First-principles data

[HSE06 on r2SCAN+rVV10 geometries] superlattice built from repeated rutile TiO2/GeO2 (100) bilayers, period of 1 + 1 cation planes, relaxed to zero stress (remark: not checked against measurements): ΔE relative to 0.5 TiO2 (rutile) + 0.5 GeO2 (rutile) = 25.9 meV per formula unit